Simulation summary

[PBE0-D3(BJ)/SMD//B3LYP-D4] cleavage of the Ge–Si bond by aqueous HF2⁻ in the Ge(SiH3)(OH)2-SiH3 cluster model of SiGe, 1 further explicit water, etchant at 1 mol/L, associative path (remark: this method missed its lab check; rough, as its top isn't a saddle; with so few waters the separated reactants lie too high, so the etchant seems too reactive; ωB97M-V's barriers for Ge and SiGe are far above those from measured etch rates): Gibbs free energy barrier at 25 °C (largest rise from the reactants or any preceding minimum) = 131.9 kJ mol⁻¹, log10 of the Eyring rate constant per bond (s⁻¹) at 25 °C and 1 M etchant = -10.3
[DFT (r2SCAN)] LuCu4Al8 (space group I4/mmm, No. 139), structure optimized with r2SCAN: ballistic-limit conductance per cross-sectional area, current crossing the (001) plane = 0.476 ×10¹⁵ S/m², ballistic-limit conductance per cross-sectional area, current crossing the (100) plane = 0.418 ×10¹⁵ S/m², ballistic-limit conductance per cross-sectional area, current crossing the (110) plane = 0.442 ×10¹⁵ S/m², ballistic-limit conductance per cross-sectional area, current crossing the (101) plane = 0.456 ×10¹⁵ S/m², ballistic-limit conductance per cross-sectional area, current crossing the (111) plane = 0.447 ×10¹⁵ S/m²
[DFT (r2SCAN)] amorphous Ga2O3, O atom (bonded to 3 Ga; 2.30 Å from the defect) at an O vacancy holding one H (charge -1; as H on metal; the missing O was bonded to 3 Ga; nearest metals Ga at 1.8 Å, Ga at 1.9 Å, Ga at 2.4 Å, Ga at 3.3 Å and Ga at 3.6 Å) (remark: not checked against measurements; a learned potential made the glass; metals trap two of the electrons, and in HSE06 such forms are almost never as stable as charge +1; without the cell's charged background, about 0.2 eV higher per unit of positive charge; with the core hole its sign may differ): initial-state O 1s binding energy relative to the average for oxygen in the defect-free film = 0.67 eV, O 1s BE shift (initial state only, same atom, defective minus pristine) = 0.82 eV
[B2GP-PLYP-D3(BJ)//ωB97X-D3(BJ)] gaseous NF, name: nitrogen monofluoride (remark: not checked against measurements): IE_v = 12.74 eV, adiabatic ionization energy = 12.30 eV, adiabatic electron affinity = 0.16 eV, vertical detachment energy (VDE) of the anion = 0.52 eV
[BEEF-vdW on rev-vdW-DF2 geometries] bare α-Al2O3(0001), ordered monolayer of the phosphonic acid C4H11O3P (R-PO(OH)2 → RPO3H* + H*, R = butyl, H* on a surface anion), 2.56 molecules per nm², 1 per cell (remark: not checked against measurements; protons moved, so the layer isn't quite the equation's product; includes a rearrangement of the surface): reaction energy per molecule relative to the uncoated surface and gas-phase molecules (negative = favorable) = -4.25 eV
[transition-state theory on optB88-vdW//r²SCAN+rVV10 (no better than guessing on published processes)] disordered RuO2 layer on Ru(0001), with 3.8 OH per nm² (a model of ruthenium's native oxide) versus amorphous SiO2 with 4.1 OH per nm², initial uptake of tricarbonyl(trimethylenemethane)ruthenium after the inhibitor butanethiol (100 Pa; a layer with a one-molecule gap in each cell wherever it stays), precursor pressure of 10 Pa (remark: r2SCAN+rVV10 missed its lab check on sticking probabilities; first steps on ideal surfaces, not a film's selectivity; one patch of a glass that a learned potential made; the reference surface relaxed to a lower form; the slab has a lower form; this approach missed its lab check on selectivity; uptake on oxidised Ru is rough): decimal log of the ratio of uptake rates on oxidized Ru and on SiO2 at 150 °C = -15.3
[harmonic transition-state theory on RPBE//rev-vdW-DF2] CH2CCHC* → CHCCHC* + H* on Ru(10-15): log10 k_fwd (s⁻¹) at 200 °C = 4.3, log10 k_fwd (s⁻¹) at 300 °C = 5.8, log10 k_fwd (s⁻¹) at 400 °C = 7.0, log10(k_rev/s⁻¹) at 300 °C, per site at unit coverages = 5.6
[LAK on r²SCAN geometries] amorphous mixed oxide of indium, gallium and zinc in the atomic proportions 2:1:2, O atom (bonded to 2 In and 1 Zn; to 2 In and 2 Zn without the defect; 3.66 Å from the defect) at interstitial H (charge +1; as a hydroxyl; nearest metals In at 2.5 Å, Zn at 2.7 Å, In at 2.8 Å, Ga at 2.9 Å and In at 3.1 Å) (remark: such values missed their lab check; a learned potential made the glass): NQCC C_Q for ¹⁷O = 4.55 MHz
[LAK on r²SCAN geometries] low-density amorphous InGaZnO4 (4.75 g/cm³), In atom (neighbours O at 2.04, 2.06, 2.13, 2.18 and 2.31 Å; nearest metal Ga at 2.92 Å; 4.5 Å from the defect) at an O vacancy (charge +1; the missing O was bonded to 1 In and 3 Zn; nearest metals In at 2.1 Å, Zn at 2.1 Å, Zn at 2.4 Å, Zn at 3.0 Å and Zn at 3.1 Å) (remark: a learned potential made the glass; it may ionize in a larger cell; this form is never the stable one in HSE06): s-orbital spin population in the atom's PAW sphere = 0.008 electrons, np↑ − np↓ within the atomic PAW sphere = 0.003 electrons, local d spin magnetization in the PAW sphere = 0.000 electrons
[r²SCAN+rVV10] amorphous Si3N4 with 4.3 NH2 and 4.3 NH per nm², isopropoxodimethylaluminium adsorbed, 1.16 nm² cell (remark: not checked against measurements; one patch of a glass that a learned potential made; the slab has a lower form): ΔE_ads for the molecularly adsorbed state (negative = stable) = -1.98 eV
[r²SCAN-D4//ωB97X-D3(BJ)] gas-phase DEA channel TiCl3(OAc) + e⁻ → TiCl3⁻ + OAc (remark: not checked against measurements): 0 K thermochemical threshold energy = 2.21 eV
[DFT (PBEsol)] Ta at the coincidence interface of Mo(110) with Ru(0001), one solute atom per 1.05 nm², matched at 15:16 surface cells, rotated by 24.7°, Ru strained by 3% and 0.9% (remark: the same calculation in r2SCAN missed its lab check; an idealized interface, with no sites tried inside the Ru): Rice-Wang ΔW_sep per solute, solute retained on the cleaved Mo surface (< 0 embrittling) = 0.08 eV
[DFT (r2SCAN)] an extra Mo atom in amorphous silicon oxycarbide with 9% C and no H, charge 0, mean over cells' lowest sites (remark: the glass is a bond-switching model): net Bader charge of Mo = 1.08 e, M_tot = 4 μB
[ωB97M-V/SMD//B3LYP-D4] acidic Ga–As hydrolysis (cluster: Ga(OH)2(H2O)-AsH2, model for: GaAs, etchant: aq. H3O⁺), no further explicit waters, etchant at 1 mol/L, hydrolysis (remark: this method missed its lab check; the metal has fewer neighbors than in many solids, so may react far more easily than its film; the metal may hold too few waters; with so few waters the separated reactants lie too high, so the etchant seems too reactive; ωB97M-V's barriers on metals are below measured ones): gas-phase electronic contribution to the activation free energy at 25 °C = 154.7 kJ mol⁻¹, ΔΔG‡_solv (continuum model, 25 °C) = -58.6 kJ mol⁻¹, contribution of the zero-point energy change to the free energy of activation at 25 °C = -16.3 kJ mol⁻¹, thermal contribution to the activation enthalpy (excluding zero-point energy) at 25 °C = 0.2 kJ mol⁻¹, entropy term (-TΔS) of the free energy barrier at 25 °C = -0.8 kJ mol⁻¹
[B2GP-PLYP-D3(BJ)//ωB97X-D3(BJ)] gas-phase dissociative ionization e⁻ + InMe3(SMe2) → InMe2(SMe2) + CH3⁺ + 2 e⁻ (remark: not checked against measurements): 0 K thermochemical threshold energy = 12.54 eV
[DFT (r2SCAN)] wurtzite beryllia (space group P63mc, No. 186), phosphorus atom occupying an oxygen lattice site (PO), zero net charge, N↑ − N↓ = 1: P displacement from the ideal lattice site = 0.07 Å
[RPBE] Heusler ScCu2In (remark: not checked against measurements): squared free-carrier (Drude) plasma energy = 22.8 eV²
[DFT (PBEsol)] rutile cell of 8 TiO2 formula units in which 1 Zn and 1 W occupy Ti sites, minimum-energy configuration among those examined, no residual stress, sp. gr. P1, rutile parent-cell axes (a ≤ b) (remark: the same calculation in PBEsol on the r2SCAN+rVV10 structure missed its lab check; functionals give different space groups): ε∞ along a = 6.86, high-frequency dielectric constant along b = 6.85, optical dielectric constant along the c axis = 7.36
[ωB97M-V//ωB97X-D3(BJ)] gas-phase reaction MoOF4 + C6H5OH → Mo(OC6H5)(OH)F4, second reactant: a molecular model of a phenolic hydroxyl; surface modeled: an oxidised carbon mask, or a resist (remark: not checked against measurements): molar reaction enthalpy ΔrH at T = 298 K = 22.5 kJ mol⁻¹, Gibbs free energy of reaction at 100 °C and 1 bar = 84.7 kJ mol⁻¹, Gibbs free energy of reaction at 200 °C and 1 bar = 102.2 kJ mol⁻¹, Gibbs free energy of reaction at 300 °C and 1 bar = 119.5 kJ mol⁻¹, Gibbs free energy of reaction at 400 °C and 1 bar = 136.8 kJ mol⁻¹
[PBE0-D3(BJ)/SMD//B3LYP-D4] aqueous oxidation of the Si-C bond of SiF3-CH3 (a cluster model of a low-k organosilicate) by H2O2 with F⁻, extra explicit H2O: 3, etchant: 1 M and preassociated, oxidation: multistep (remark: this method missed its lab check): overall free-energy barrier ΔG‡ (25 °C, largest climb from the reactants or any earlier minimum, even an off-pathway one) = 128.1 kJ mol⁻¹, log10 of the reaction rate per bond in 1/s from the Eyring equation at 25 °C with the preassociated etchant complex at 1 M = -9.6
[rev-vdW-DF2//r²SCAN+rVV10] OH-terminated amorphous SiO2 (4.1 OH nm⁻²), reaction O-H* + GaMe3 → O-GaMe2* + CH4 (GaMe3 = trimethylgallium), 1.45 nm² surface unit cell (remark: r2SCAN+rVV10 missed its lab check on barriers; one patch of a glass that a learned potential made; the slab has a lower form): activation energy Ea referenced to the adsorbed state = 0.25 eV, saddle-point energy relative to the isolated reactants = -0.33 eV
[LAK + Landauer transport] hcp Ru(0001) / about 7 Å of melt-quenched TiO / hcp Ru(0001) junction, 3 small samples computed, value for the lowest in energy, bottom layer written first and top layer last, close-packed atomic rows parallel (remark: the same calculation in r2SCAN missed its lab check on sharp joins of pure metals; a learned potential made the glass): resistance–area product (RA) = 12.8 fΩ m², mean electron reflection probability = 95.6 %, Landauer conductance per unit area = 0.07481 ×10¹⁵ S/m²
[transition-state theory on r²SCAN+rVV10] OH-terminated amorphous HfO2 (6.7 OH nm⁻²), MoO2Cl2 adsorbed on a full inhibitor layer of trimethoxy(propyl)silane (bound by Si(nPr)(OMe)3 + H* → SiC5H13O2* + CH4O; 2.5 per nm²), less one molecule per cell,, in-plane cell area 1.19 nm², pressure of the gas 10 Pa (remark: not checked against measurements; one patch of a glass that a learned potential made; with estimated vibrations): log10(θ) at adsorption-desorption equilibrium for the intact molecule, 400 °C, reactions ignored = -1.7
[detailed balance with unit sticking on RPBE//rev-vdW-DF2] CH2CHCHCCH2 on (010)-oriented NiSi with a mixed Ni/Si terminating layer (crystal axes chosen so that b < a < c) (remark: the same calculation in rev-vdW-DF2 missed its lab check on binding energies): log10 k_des (s⁻¹) at 200 °C = 0.1, log10 k_des (s⁻¹) at 300 °C = 3.6, log10 k_des (s⁻¹) at 400 °C = 6.0